Calculations on monolayer MoSSe (Se side down) contacted by Ir (100) with r2SCAN+rVV10 yield an unrelaxed work of separation W_sep of 1.62 J/m², an interface distance d of 2.39 angstrom, a contact work function of 5.75 eV and an E_vac(with sheet) − E_vac(without sheet) of -0.474 eV.
With HSE06 + SOC, we obtain for the InₓGa₁₋ₓAs (x = 0.5625)/InₓAl₁₋ₓAs (x = 0.875) interface, strained to In₀.₆₂₅Al₀.₃₇₅As (001) a band offset CBM(In₀.₈₇₅Al₀.₁₂₅As) − CBM(In₀.₅₆₂₅Ga₀.₄₃₇₅As) of 0.0410 eV, a band offset VBM(In₀.₅₆₂₅Ga₀.₄₃₇₅As) − VBM(In₀.₈₇₅Al₀.₁₂₅As) of 0.0112 eV, a computed band gap Eg of In₀.₅₆₂₅Ga₀.₄₃₇₅As of 0.540 eV and a computed band gap Eg of In₀.₈₇₅Al₀.₁₂₅As of 0.592 eV.
Calculations on the Ta/InAs (100) metal-semiconductor junction with r²SCAN yield an interface energy of -0.213 J/m².
Calculations on cubic BaO (100)/cubic BeSe (110) with r2SCAN+rVV10 yield a work of separation of 0.256 J/m², a minimum atom–atom distance between film and substrate of 3.45 angstrom and an interface dipole potential step ΔV of -0.360 eV.
With r2SCAN+rVV10 with HSE06 band edges, we obtain for a bilayer with MoₓW₁₋ₓS₂ (x = 0.5) on top of SnSb₂Te₄ a band offset CBM(Mo₀.₅W₀.₅S₂) − CBM(SnSb₂Te₄) of 0.463 eV.
Calculations on Cmce Ba5Sb4(100) on Fm-3m BaS(100), fit 2 with r2SCAN+rVV10 yield a work of separation of 0.445 J/m², a minimum atom–atom distance between film and substrate of 3.27 angstrom and an interface dipole potential step ΔV of 1.41 eV.
With r2SCAN+rVV10, we obtain for fcc Al (100)/tetragonal LaCuOSe (102) a minimum atom–atom distance between film and substrate of 1.80 angstrom and an interface dipole potential step ΔV of 1.07 eV.
With r2SCAN+rVV10 with HSE06 band edges, we obtain for β-Ba₂TiO₄ (001)/cubic SrTiO₃ (100) a band offset VBM(Ba₂TiO₄) − VBM(SrTiO₃) of -0.0838 eV and a band offset CBM(Ba₂TiO₄) − CBM(SrTiO₃) of 2.35 eV.
With r2SCAN+rVV10, we obtain for Pm-3n Nb3Pt(100) on Fm-3m KF(100) (remark: this method failed a lab check: work of separation) a work of separation of 0.885 J/m².
Calculations on cubic RuAl (100)/tetragonal Ba₂SnO₄ (001) with r2SCAN+rVV10 (remark: this method failed a lab check: work of separation) yield a work of separation of 1.38 J/m².
With r2SCAN+rVV10, we obtain for P6/mmm YSi2(10-11) on Fd-3m Si(110) (remark: this method failed a lab check: work of separation) a work of separation of 1.82 J/m².
Calculations on F-43m SiC(111)B on Pn-3m Cu2O(111), fit 2 with r2SCAN+rVV10 yield a work of separation of 2.56 J/m², a minimum atom–atom distance between film and substrate of 1.67 angstrom and an interface dipole potential step ΔV of -0.0194 eV.
Calculations on I4/mcm Pt3Ge(211) on P-6m2 NbN(10-10) with r2SCAN+rVV10 yield a work of separation of 2.21 J/m², a minimum atom–atom distance between film and substrate of 1.94 angstrom and a contact potential difference Φ(Pt₃Ge) − Φ(NbN) of -0.327 eV.
Calculations on tetragonal TlInTe₂ (100)/trigonal CaCd₂P₂ (0001) with r2SCAN+rVV10 yield a work of separation of 0.365 J/m², a minimum atom–atom distance between film and substrate of 2.95 angstrom and an interface dipole potential step ΔV of 0.231 eV.
Calculations on fluorite CaF₂ (111)/rhombohedral KNdTe₂ (0001) with r2SCAN+rVV10 with HSE06 band edges (remark: 4f levels left out) yield a band offset VBM(CaF₂) − VBM(KNdTe₂) of -7.16 eV and a band offset CBM(CaF₂) − CBM(KNdTe₂) of 0.740 eV.
Calculations on R-3m As(0001) on Pnnm CaBr2(010) with r2SCAN+rVV10 with HSE06 band edges (remark: this method failed a lab check: a barrier's change between two metals on one substrate) yield an n-type SBH of 2.74 eV and a p-type SBH of 3.15 eV.